{"compound": "Ba2Sr2Zn", "space_group": "I4/mmm, no. 139", "method": "r2SCAN meta-GGA", "magnetization M [μ_B/atom]": 0.1}
{"compound": "CaMg2Pd2", "space_group": "P4/mbm, no. 127", "method": "r2SCAN meta-GGA", "single-crystal elastic constant C11 [GPa]": 121, "single-crystal elastic constant C12 [GPa]": 53.9, "single-crystal elastic constant C13 [GPa]": 53.5, "single-crystal elastic constant C33 [GPa]": 79.2, "single-crystal elastic constant C44 [GPa]": 26.0, "single-crystal elastic constant C66 [GPa]": 27.4}